ordered Ta₀.₅Nb₁.₅Au₃ (Amm2) by r²SCAN+SOC → density of electronic states g(E) within roughly 0.4 eV on either side of the Fermi level 0.665 states/eV per atom
RuMnTaTi (Cmm2) by PBEsol → density of electronic states g(E) within roughly 0.4 eV on either side of the Fermi level 0.325 states/eV per atom, frequency of the highest optical mode at Γ in the computed cell 333.4 1/cm
SnGe7C4 (P3m1) by PBEsol → density of electronic states g(E) within roughly 0.4 eV on either side of the Fermi level 0.170 states/eV per atom
ordered Zr₀.₂₅Ti₀.₇₅Te₂ (R-3m), under uniaxial strain of -1.5% in the [1-100] direction, other dimensions fixed by rVV10 → density of electronic states g(E) within roughly 0.4 eV on either side of the Fermi level 0.517 states/eV per atom, strain energy per atom 1.248 meV per atom, σ (uniaxial, tension positive) -1.062 GPa
Mn₂C (Pnnm) by PBEsol → density of electronic states g(E) within roughly 0.4 eV on either side of the Fermi level 1.154 states/eV per atom, near-EF spin polarization 33.16 %, frequency of the highest optical mode at Γ in the computed cell 734.7 1/cm, largest local magnetic moment (spin contribution) 1.377 Bohr magnetons
MoTiW₂Se₈ (Pmm2) by r²SCAN+rVV10 → density of electronic states g(E) within roughly 0.4 eV on either side of the Fermi level 0.292 states/eV per atom
Pt₂Ir₂Ca₄C₃N (Fmmm), lattice fixed to that of Sr₄Ir₂Pt₂C₃N by LAK → density of electronic states g(E) within roughly 0.4 eV on either side of the Fermi level 0.334 states/eV per atom
ordered TaSnS₃.₅Se₀.₅ (P3m1) by r2SCAN → density of electronic states g(E) within roughly 0.4 eV on either side of the Fermi level 0.303 states/eV per atom
YZnIn2 (C2/m) by PBEsol → density of electronic states g(E) within roughly 0.4 eV on either side of the Fermi level 0.352 states/eV per atom
V₄W (P-1) by HSE12s → density of electronic states g(E) within roughly 0.4 eV on either side of the Fermi level 0.967 states/eV per atom
Ag3In3TeSe5 (Cm) by optB88-vdW → density of electronic states g(E) within roughly 0.4 eV on either side of the Fermi level 0.362 states/eV per atom
MnPdSrSi₂ (F222) by HSE06 → density of electronic states g(E) within roughly 0.4 eV on either side of the Fermi level 0.341 states/eV per atom, near-EF spin polarization 14.28 %, largest local magnetic moment (spin contribution) 4.181 Bohr magnetons
Bi₆La₃SbAs₂ (C2/m), biaxially strained by +0.5% in the (010) plane by PBEsol → density of electronic states g(E) within roughly 0.4 eV on either side of the Fermi level 0.553 states/eV per atom, strain energy per atom 0.517 meV per atom, mean in-plane normal stress in the tension-positive convention 0.581 GPa
Ag₂AuPdSc₂ (Amm2) by r2SCAN → density of electronic states g(E) within roughly 0.4 eV on either side of the Fermi level 0.444 states/eV per atom, frequency of the highest optical mode at Γ in the computed cell 242.6 1/cm, formation energy referenced to the I4mm phases of ScAuAg and ScPdAg -2.791 meV per atom
molybdenum trisulfide (Imma) by r2SCAN → density of electronic states g(E) within roughly 0.4 eV on either side of the Fermi level 0.632 states/eV per atom, frequency of the highest optical mode at Γ in the computed cell 455.6 1/cm
SnCdAsSb (Cm) by HSE06 → density of electronic states g(E) within roughly 0.4 eV on either side of the Fermi level 0.047 states/eV per atom
SrNiRuSiGe (C2221) by r2SCAN → density of electronic states g(E) within roughly 0.4 eV on either side of the Fermi level 0.393 states/eV per atom, frequency of the highest optical mode at Γ in the computed cell 416.8 1/cm, formation energy referenced to the I-4m2 phases of SrNiRuGe₂ and SrNiRuSi₂ -4.342 meV per atom
ZnAu (R-3m), 2 + 2 superlattice by PBEsol → density of electronic states g(E) within roughly 0.4 eV on either side of the Fermi level 0.299 states/eV per atom, orientationally averaged unscreened plasma frequency 8.012 eV, Drude plasma frequency for light polarized in the basal plane 8.400 eV, Drude plasma frequency for light polarized along c 7.173 eV, directionally averaged resistivity–mean free path product 9.095 10⁻¹⁶ Ω m², in-plane ρ0 × λ (⊥ c) 8.017 10⁻¹⁶ Ω m²
TiNiB4 (Cmmm) by r2SCAN → density of electronic states g(E) within roughly 0.4 eV on either side of the Fermi level 0.297 states/eV per atom
NbMo3Se7Te (P3m1), at 4.5 GPa by rVV10 → density of electronic states g(E) within roughly 0.4 eV on either side of the Fermi level 0.281 states/eV per atom
Rh₉TiTa₂ (P-3m1) by r2SCAN → density of electronic states g(E) within roughly 0.4 eV on either side of the Fermi level 0.615 states/eV per atom
AlNiCo₂Ti₂ (P2/m) by LDA → density of electronic states g(E) within roughly 0.4 eV on either side of the Fermi level 0.899 states/eV per atom
SnAlCaGe₂ (Cm) by TM → density of electronic states g(E) within roughly 0.4 eV on either side of the Fermi level 0.234 states/eV per atom
VSSe (P3m1), lattice fixed to that of HfSSe by r²SCAN+rVV10 → density of electronic states g(E) within roughly 0.4 eV on either side of the Fermi level 0.493 states/eV per atom, near-EF spin polarization 55.24 %, largest local magnetic moment (spin contribution) 1.451 Bohr magnetons